Simulation summary

## Bi2WO6 (#41), gap: HSE06, wavelength: 532, pitch: 239, height: 266
r²SCAN with the gap of HSE06, with independent particles results
real part of the film's complex refractive index at 532 nm: 2.44
extinction coefficient k of the film at 532 nm: 0.00

## chalcopyrite BeSiAs2, gap: own, wavelength: 532, pitch: 239, height: 266
r²SCAN+rVV10, with independent particles results
real part of the film's complex refractive index at 532 nm: 3.66
extinction coefficient k of the film at 532 nm: 0.00